Formula & Space group & Method & Theoretical smallest valence-to-conduction band separation at the same k-point [eV] \\
\hline
LuBiF$_{6}$ & Pmn2$_{1}$ & hybrid DFT (HSE06) & 7.21 \\
CsBaUZrO$_{6}$ & P$\bar{4}$2$_{1}$m & hybrid DFT (HSE06) & 3.76 \\
LiScTiO4 & Pmc21 & hybrid DFT (HSE06) & 4.36 \\
Si$_{2}$H$_{5}$O(OH) & P2$_{1}$ & r2SCAN+rVV10 & 6.09 \\
orthorhombic CsAgCl$_{2}$ & - & hybrid DFT (HSE06) & 4.25 \\
BaCrRuH$_{6}$ & Cc & DFT (r2SCAN) & 0.72 \\
SrPbI$_{4}$ & Imma & r2SCAN+rVV10 & 3.47 \\
CaLa$_{2}$Se$_{4}$ & P4/mmm & hybrid DFT (HSE06) & 0.84 \\